DFT results

With DFT (PBEsol), we obtain for monoclinic ordered Zr<sub>0.5</sub>Ti<sub>0.5</sub>Si<sub>2</sub> (001) in P2/c, monoclinic (4.3 Å thick film) (remark: doubtful) a WF of 3.68 eV.
Calculations on monoclinic ordered In<sub>0.5</sub>Al<sub>0.5</sub>P<sub>0.25</sub>As<sub>0.75</sub> (010) in Cm, monoclinic (6.2 Å thick film) with PET-MAD-S 1.6+D3(BJ) (machine-learned potential) yield a specific surface energy of 0.90 J/m².
Calculations on a 2D form of monoclinic TaWS<sub>4</sub> in Cm, monoclinic (2L) with r2SCAN+D3(BJ)-ATM yield a density of states within about 0.2 eV of the Fermi energy of 0.350 states/eV per atom.
Calculations on monoclinic Y<sub>2</sub>Al<sub>3</sub>SnSi (010) in Cm, monoclinic (10.3 Å thick film) with DFT (r2SCAN) yield a WF of 3.96 eV.
Calculations on a sheet of 1T-SnSe2 in P-3m1 (2 layers) with HSE06@PBE yield a calculated bandgap of 1.25 eV. When bulk SnSe2 (CdI2 type, P-3m1) is measured, the band gap is 0.97 eV (single crystal, 300 K, indirect, forbidden transitions, optical absorption edge).
Calculations on hafnium on the titanium site in C54 TiSi<sub>2</sub> (1 out of 12) with DFT (PBEsol) yield an energy of substitution of 0.37 eV.
Calculations on strontium on the cerium site in hexagonal MgCePd in P-62m, hexagonal (Sr doping level: 11.1%) with DFT (PBEsol) yield a density of states within about 0.4 eV of the Fermi energy of 2.782 states/eV per atom, a spin polarization ratio near the Fermi energy of 49.28 %, a net spin magnetic moment per cell of 6.674 μ_B and a largest atomic spin magnetic moment of 0.684 μ_B.
With DFT (r2SCAN), we obtain for arsenic on the germanium site (site 4 of 4) in monoclinic Si<sub>3</sub>CGe<sub>2</sub> in Cm, monoclinic (As doping level: 8.33%) a density of states within about 0.4 eV of the Fermi energy of 0.101 states/eV per atom.
Calculations on tetragonal TiVO<sub>4</sub> in I-4m2, tetragonal with SevenNet-l3i5 (machine-learned potential) yield an elastic stiffness constant C<sub>11</sub> of 155.3 GPa, an elastic stiffness constant C<sub>12</sub> of 235.1 GPa, an elastic stiffness constant C<sub>13</sub> of 113.2 GPa, an elastic stiffness constant C<sub>33</sub> of 161.5 GPa and an elastic stiffness constant C<sub>44</sub> of 36.29 GPa.
Calculations on orthorhombic Ir<sub>2</sub>Co<sub>3</sub> (001) in Immm, orthorhombic (12.9 Å thick film) with DFT (PBE) yield a mean nearest-neighbour (NN) spacing of 2.469 angstrom, a slab thickness between the outermost nuclei of 11.32 angstrom and a minimum distance between any two atoms of 2.447 angstrom.
Calculations on trigonal ordered Ga<sub>0.5</sub>Al<sub>0.5</sub>N (11-20) in P3m1, trigonal (6.3 Å thick film) with DFT-LDA yield an E<sub>vac</sub> − E<sub>CBM</sub> of 3.86 eV.
Calculations on orthorhombic ordered Zr<sub>0.5</sub>Ti<sub>0.5</sub>Se<sub>0.5</sub>S<sub>1.5</sub> in Amm2, orthorhombic with GFN1-xTB (tight binding) (remark: doubtful: it relaxed to a cell whose proportions differ from the given one's by over 8%) yield a V/N of 21.0 Å^3/atom.
With WC, we obtain for cubic Hg (001) in Im-3m, cubic (9.4 Å thick film) a calculated bandgap of 0.88 eV. In experiments on bulk Hg (solid), the band gap is 0 eV (a metal, no gap).
Calculations on hcp Zn in P6<sub>3</sub>/mmc, hexagonal with LDA (VWN) yield a density of states within about 0.4 eV of the Fermi energy of 0.201 states/eV per atom.
Calculations on orthorhombic ordered Al<sub>0.5</sub>Ga<sub>0.5</sub>Sb<sub>0.5</sub>As<sub>0.5</sub> in Pmm2, orthorhombic with DFT (PBEsol) (remark: doubtful: the gap is so narrow that the bands may be crossed or inverted) yield a calculated bandgap of 0.06 eV.
With DFT (PBE), we obtain for a neutral N vacancy (next to 2 In and 4 Sc) in YSc3InN5 in Cm (30-atom cell, from the pure elements) (remark: doubtful: it includes the strain energy of another functional's geometry) a defect formation energy of 2.08 eV.